Calculated properties

rhombohedral NaMnCl3 (R-3, #148), +1.5% biaxial strain in the (11-20) plane | DFT-HSE06 | calculated band gap: 5.13 eV
rhombohedral AlGaN2 (R3m, #160) | DFT-r2SCAN | calculated band gap: 3.07 eV
monoclinic Ba4SbICl4 (Cm, #8), +1% uniaxial strain along [010] | DFT-HSE06 | calculated band gap: 2.32 eV
orthorhombic CaCu (Cmcm, #63) | WC | calculated band gap: 0.00 eV